Calculated properties

| crystal | symmetry | case | theory | remark | work function [eV] |
|---|---|---|---|---|---|
| Y<sub>2</sub>CuGa(110) surface | Fm-3m, No. 225 | 12.3 Å thick | LDA | - | 3.71 |
| TaSiP(100) surface | P4/nmm, No. 129 | 8.5 Å thick | HSE06 | - | 4.74 |
| HfAsP | P4/nmm | (100) surface, 7.2 Å film | HISS | - | 4.64 |
| RbKPtTe<sub>2</sub>(100) surface | Imm2, No. 44 | 8.0 Å thick | r2SCAN | - | 3.46 |
| Mg<sub>5</sub>LaAg<sub>4</sub>(101) surface | P4/mmm, No. 123 | 9.7 Å thick | HISS | - | 3.54 |
| Y<sub>2</sub>Ni<sub>2</sub>Sn | - | (100) thin film, film thickness ~7 Å, plane indexed on the ordered lattice, Ir replacing the outermost Ni atoms | PBEsol | - | 3.17 |
| PdNiIn<sub>3</sub>(11-20) surface | P-3m1, No. 164 | 6.7 Å thick | LDA | - | 4.45 |
| CoV(110) surface | Pm-3m, No. 221 | 6.1 Å thick | optB88-vdW | - | 4.44 |
| La<sub>3</sub>PdGa<sub>3</sub>Ge<sub>2</sub>(10-10) surface | P-62m, No. 189 | 6.3 Å thick | PBEsol | - | 2.81 |
| YSc<sub>2</sub>N<sub>3</sub>(100) surface | Pmmn, No. 59 | 4.9 Å thick | PBEsol | - | 3.07 |
| Nb<sub>2</sub>Pt(101) surface | I4/mcm, No. 140 | 12.0 Å thick | HISS | - | 4.40 |
| ThCd2 | P6/mmm | (11-20) surface, 12.5 Å film | r2SCAN | - | 3.94 |
| MgAlB<sub>4</sub>(11-20) surface | P6/mmm, No. 191 | 4.5 Å thick | r2SCAN | - | 4.66 |
| HfTiNbSn | - | (110) thin film, roughly 12 Å in thickness, outermost Sn sites occupied by Pb | rev-vdW-DF2 | - | 4.56 |
| MnIr<sub>4</sub>(001) surface | I4/m, No. 87 | 5.7 Å thick | PBEsol | not the ground state | 5.30 |
| GdPtSi | - | (110) thin film, roughly 7 Å in thickness, outermost Pt sites occupied by Pd | PBEsol | - | 3.82 |